* rhombohedral Ga5In2P3As4 (R3m, rhombohedral): SCAN+rVV10 conduction-band effective mass 0.06 m_0
* MgVI4 (R-3m), +3.6% uniaxial strain along [11-20]: r2SCAN+rVV10 maximum spin magnetic moment on a single atom 2.822 μ_B
* tetragonal NbPd6Sb (niobium palladium antimonide) (P4/mmm, tetragonal): optB88-vdW cell volume per atom 16.2 A^3/atom
* monoclinic ScY2AlO6 (scandium yttrium aluminum oxide) (C2/m, monoclinic): DFT-HSE06 E_form -3.54 eV atom⁻¹
* Cu2InAlO4 (C2/m): DFT-PBEsol arithmetic mean of the Voigt and Reuss shear moduli 54.09 GPa, Hill-averaged Young's modulus 145.2 GPa, ν_VRH 0.343, polycrystalline longitudinal sound velocity 6.210 km/s, vt (polycrystal) 3.039 km/s
* tetragonal SrN2 (strontium nitride) (I4/mmm, tetragonal): GAM basal-plane resistivity scaling figure of merit (ρ0λ) 16.13 10⁻¹⁶ Ω m², product of resistivity and electron mean free path along the c direction 7.690 10⁻¹⁶ Ω m²
* tetragonal Cs2SrF4 (cesium strontium fluoride) (I4/mmm, tetragonal), -0.5% equibiaxial strain in (001): DFT-r2SCAN elastic strain energy 0.282 meV per atom, mean in-plane stress σ∥ (positive = tensile) -0.382 GPa
* monoclinic TiZrHfSe4S2 (Cm, monoclinic): r2SCAN+D3(BJ) E_form -1.57 eV atom⁻¹
* cubic Ti-Pt-Al compound TiPt2Al (Fm-3m, cubic), fixed TiCu2Al cell: AM05 density of states within about 0.2 eV of the Fermi energy 0.804 states/eV per atom, Fermi velocity averaged over the Fermi surface 4.154 10⁵ m/s
* rhombohedral TiHfC2 (titanium hafnium carbide) (R-3m, rhombohedral): DFT-PBEsol lowest ω_opt(Γ) (< 0 if imaginary) 205.5 cm^-1, phonon contribution to the basal-plane electrical resistivity at room temperature 14.82 μΩ cm, e-ph resistivity at room temperature (I ∥ c) 13.07 μΩ cm, electron-phonon coupling constant λ 0.207, average distance an electron travels between collisions at room temperature 20.11 nm
* γ-TeO2 (P2_12_12_1, orthorhombic): DD-PBE0 computed bandgap energy 4.72 eV [observed: TeO2 (amorphous): optical gap = 3.79 eV (bulk glass)]
* triclinic SbPO2F6 (P-1, triclinic): rVV10 lowest ω_opt(Γ) (< 0 if imaginary) 36.31 cm^-1
* orthorhombic Hf3TiZr4N2 (hafnium titanium zirconium nitride) (Fmmm, orthorhombic): HSE12 density of states within about 0.4 eV of the Fermi energy 0.635 states/eV per atom, enthalpy of mixing ΔH_mix from the P4/mmm end members Hf2Zr2N and Ti2Zr2N 8.107 meV per atom
* Y2ScInN4 (Pmmm): MACE-MPA-0+D3(BJ) (machine-learned potential) K0 175 GPa
* Al2CS (P-4m2), at 1.5 GPa: DFT-r2SCAN computed Eg (direct) 1.768 eV
* rhombohedral Sc3S2 (scandium sulfide) (R-3m, rhombohedral), under +2.25% shear between [11-20] and [0001]: PET-OMat-S (machine-learned potential) (remark: without LO-TO splitting) maximum zone-center phonon frequency (no LO-TO splitting) 331 cm^-1
* orthorhombic PdRb2Cl3Br (Amm2, orthorhombic): evGW@r2SCAN computed bandgap energy 5.28 eV
* monoclinic AlGaSe3 (aluminum gallium selenide) (Cc, monoclinic): rMS-RPBEl conduction-band effective mass 0.27 m_0
* monoclinic Mn2SnSe4 (manganese tin selenide) (P2/m, monoclinic): DFT-PBEsol (remark: doubtful: it relaxed to a cell whose proportions differ from the given one's by over 8%) lowest ω_opt(Γ) (< 0 if imaginary) 59.78 cm^-1
* cubic Co-Al compound CoAl2 (Fm-3m, cubic): DFT-HSE06 computed bandgap energy 0.00 eV
* orthorhombic Cs2TiSe3 (cesium titanium selenide) (Cmcm, orthorhombic), -1% equibiaxial strain in (010): PET-MAD-S 1.6 (machine-learned potential) lowest ω_opt(Γ) (< 0 if imaginary) 17.93 cm^-1
* HfZrPd3Ag (Imm2): DFT-PBEsol computed bandgap energy 0.00 eV
* tetragonal Hg2LiBSe4 (I-4, tetragonal): r2SCAN+D3(BJ)-ATM (remark: doubtful) ⟨ε∞⟩ 8.422, n∞ (orientational average) 2.902
* NaLiSrBr4 (Cm): PET-OMAD-S (machine-learned potential) cell volume per atom 30.6 A^3/atom